{"compound": "MnSiON(001) slab", "space_group": "Pca2₁", "system": "terminated by a half-occupied layer of O, with MnN beneath and, on the other side, terminated by a half-occupied layer of O, with Si beneath", "method": "DFT-r2SCAN", "directionally averaged mean tensile surface stress f [N/m]": 2.4}